Computed values

GaP (gallium phosphide) (space group No. 216), Si on P's site at the perfect screw dislocation, Burgers vector 1/2⟨110⟩, line along ⟨110⟩, core structure: glide set, reconstructed with a double period, one defect per 15.4 Å of line; r2SCAN; nearest-neighbour distance of Si in the bulk, charge state -1: 2.35 Å; Lowdin charge of Si, bulk defect in charge state -1: -0.08 e
GaSb (gallium antimonide) (space group No. 216), Si on Sb's site at the Sb core of the 90° Shockley partial, Burgers vector 1/6⟨112⟩, line along ⟨110⟩, glide plane (111), core structure: glide set, with the double-period reconstruction, one defect per 17.3 Å of line; r2SCAN; shortest bond length of Si at the dislocation core in the -1 charge state: 2.40 Å; net atomic charge of Si at the dislocation core from Löwdin population analysis, charge state -1: 0.02 e; separation between the most favourable binding site and the centre of the dislocation core in charge state -1: 1.3 Å; excess Voronoi volume of its most stable site in the clean dislocation core, for charge state -1: 5.1 %
GaAs (gallium arsenide) (space group No. 216), Si on As's site at the As core of the Lomer edge dislocation, Burgers vector 1/2⟨110⟩, line along ⟨110⟩, glide plane (001), core structure: 5/7 ring, one defect per 16.0 Å of line; r2SCAN (remark: the crystal between the cell's cores is strongly sheared); shortest bond length of Si at the dislocation core in the -1 charge state: 2.35 Å; net atomic charge of Si at the dislocation core from Löwdin population analysis, charge state -1: 0.04 e; separation between the most favourable binding site and the centre of the dislocation core in charge state -1: 1.9 Å; excess Voronoi volume of its most stable site in the clean dislocation core, for charge state -1: 4.2 %